Calculated properties

LDA run on LaCoSi, (100) slab, slab thickness of about 8 Å, indexed in the ordered cell, Si atoms nearest the surface replaced with Sn finished: calculated band gap = 0.00 eV
HSE06 run on Sr2H3I in P-3m1 finished: calculated widest gap near the Fermi level = 2.971 eV, calculated gap between filled and empty levels = 2.971 eV
LDA run on WSSe in P-6m2, Te substituting for Se (site 2 of 2), 1 in 16 (remark: doubtful: it includes the strain energy of another functional's geometry) finished: substitution energy = 0.97 eV
PBE+D3(BJ) run on BiSb5Te9 in P1, neutral Sb vacancy (site 5 of 5), 30-atom cell finished: calculated widest gap near the Fermi level = 0.325 eV, calculated gap between filled and empty levels = 0.000 eV
HSE06 run on YLu3Ni4Sb4 in P-43m (remark: doubtful: it includes the strain energy of another functional's geometry) finished: energy of mixing from LuNiSb and YNiSb in the F-43m structure = 1.172 meV/atom
PBEsol run on B1 scandium phosphide, (110) slab, 7.4 Å thick film finished: work function = 4.20 eV
PBE run on GaAl4P5 in I-4, (100) surface, 8.6 Å film finished: electron affinity = 4.85 eV
HSE06@PBE run on Ga2CS in R3m, (11-20) slab, 7.0 Å thick film finished: electron affinity = 3.97 eV
PBE run on Co3Cu in P-6m2 finished: elastic constant C13 = 99.32 GPa, elastic constant C33 = 323.4 GPa, elastic constant C44 = 65.53 GPa, largest spin moment on one atom = 1.627 μB
r2SCAN+rVV10 run on Al2TeSe in R3m, nanosheet, 1 monolayer (remark: doubtful) finished: ionization potential = 5.46 eV
PBE run on Rb4Au7Sn2 in R-3m, point defect Cs_{Rb} (17-fold site), site fraction 1/8 finished: density of states within about 0.4 eV of the Fermi level = 0.267 states/eV per atom
r2SCAN+D3(BJ) run on anhydrite (calcium sulfate), (001) slab, 7.0 Å thick film finished: electron affinity = 1.20 eV
PBEsol run on Ti3Pb in P6_3/mmc, at a (0001) biaxial strain of +1.2% finished: density of states within about 0.4 eV of the Fermi level = 1.285 states/eV per atom
PBEsol run on RuIrPtNiAl4 in Pmmm finished: density of states within about 0.4 eV of the Fermi level = 0.322 states/eV per atom, shear modulus (Hill average) = 92.10 GPa, Young's modulus (Hill average) = 241.3 GPa, highest zone-centre vibration of the computed cell = 445.1 cm⁻¹, energy of mixing from RuPt2NiAl4 and RuIr2NiAl4 in the Pmmm structure = 2.031 meV/atom, Poisson's ratio (Hill average) = 0.310
PBEsol+U run on TiO2(B) in C2/m, (100) surface, 17.3 Å film (remark: doubtful: it includes the strain energy of another functional's geometry) finished: surface energy = 0.93 J/m² [observed: TiO2 (rutile, P42/mnm): mean surface energy = 2.2 J/m² (surface enthalpy)]
WC run on LaPtGe in I4_1md, (110) slab, 7.6 Å thick film (remark: doubtful: it includes the strain energy of another functional's geometry) finished: surface energy = 1.14 J/m²
r2SCAN run on magnesium telluride (MgTe) in P6_422, (10-10) slab, 6.5 Å thick film finished: mean distance to the nearest neighbour = 2.704 Å, distance between the film's outermost nuclei = 3.872 Å, shortest distance between two atoms = 2.682 Å
LDA run on Hf2As2BrI in Pmm2, nanosheet, 1 monolayer (remark: doubtful) finished: work function = 5.29 eV
r2SCAN run on Cs2PtC2 in P-3m1, (11-20) slab, 5.8 Å thick film (remark: doubtful) finished: calculated band gap = 0.72 eV
PBE run on nickel (Ni) in Fm-3m, (001) slab, 10.5 Å thick film finished: mean distance to the nearest neighbour = 2.457 Å, distance between the film's outermost nuclei = 8.694 Å, shortest distance between two atoms = 2.441 Å
PBE+D3(BJ) run on TaWS4 in P-3m1, point defect Sc_{Ta}, site fraction 1/6 finished: density of states within about 0.4 eV of the Fermi level = 0.289 states/eV per atom
LDA run on MoTe2, Bi substituting for Mo in a sheet, 25% Bi finished: density of states within about 0.4 eV of the Fermi level = 0.439 states/eV per atom
PBE run on Al2In2BP5 in Cm, (010) slab, 5.8 Å thick film finished: electron affinity = 4.90 eV
PBE run on Fe3Pt2Ni3 in P-4m2 finished: density of states within about 0.4 eV of the Fermi level = 0.974 states/eV per atom, spin polarisation near the Fermi level = -51.43 %, largest spin moment on one atom = 2.890 μB